Calculated properties

compound; symmetry; system; functional; remark; result; lab value
rutile hafnium(IV) oxide; P4_2/mnm, no. 136; without spin polarization; r2SCAN+rVV10; -; "mass per unit volume 9.34 g cm⁻³; atomisation energy per atom 7.94 eV/atom"; "HfO2 (monoclinic, P21/c): cohesive energy = 7.81 eV per atom (atomization enthalpy at 298 K, thermochemical cycle); HfO2 (phase not stated): density = 10.1 g/cm³"
monoclinic VCuRb2O4; P2_1/m, no. 11; -; DFT (r2SCAN); -; "mass per unit volume 3.90 g cm⁻³; energy relative to the most stable decomposition products 19 meV per atom; atomisation energy per atom 4.75 eV/atom"; -
hexagonal WVN3; P-6m2, no. 187; -; DFT (r2SCAN); -; "mass per unit volume 8.86 g cm⁻³; energy relative to the most stable decomposition products 231 meV per atom; atomisation energy per atom 5.99 eV/atom; density of states at the Fermi level 0.25 per eV per atom"; -
tetragonal TiO2 (titanium(IV) oxide); I-42d, no. 122; -; r2SCANh; -; enthalpy of formation -3.2 eV/atom; TiO2 (phase not stated): formation enthalpy = -944.7 kJ/mol, or -3.264 eV/atom (298 K)
trigonal TiZrGe2N5; P3m1, no. 156; -; DFT (r2SCAN); -; enthalpy of formation -0.9 eV/atom; -
trigonal Fe3Mn3Cr2Ti3Zr; P3m1, no. 156; -; DFT (r2SCAN); -; enthalpy of formation -0.1 eV/atom; -
trigonal MnWO7Se; P-3, no. 147; -; HSE06+D3; the magnetic order is undecided; "max. atomic moment 2.69 μB; volume magnetization μ_0M 0.27 T; ferromagnetic stabilization energy relative to the lowest competing magnetic order 0.0 meV per magnetic atom"; -
trigonal Ga3P4; P3, no. 143; -; r2SCAN+rVV10; -; net magnetization 0.0 μB per atom; -